| Compound | System | Theory | Remark | E_ads (negative if bound) [eV] |
|---|---|---|---|---|
| HI adsorbed on Ru(0001) with a precoverage of 5.9 C2H5 nm⁻² | 1.02 nm² cell | r²SCAN+rVV10//rev-vdW-DF2 | the same calculation in rev-vdW-DF2 missed its lab check on clean surfaces | -0.29 |